Computed values

Within LAK on r2SCAN geometries, an O atom (bonded to 2 In and 1 Ga; 3.05 Å from the defect) at interstitial H (charge -1; as a hydroxyl; nearest metals In at 2.7 Å, In at 2.8 Å, Ga at 3.2 Å, In at 3.5 Å and Zn at 3.5 Å) in melt-quenched amorphous InGaZnO$_{4}$ (quench rate 270 K/ps) (remark: such values missed their lab check; a learned potential made the glass; it may ionize in a larger cell; metals trap two of the electrons, and in HSE06 such forms are almost never as stable as charge +1) is found to have an electric quadrupole coupling constant C_Q of the O-17 nucleus of 4.94 MHz.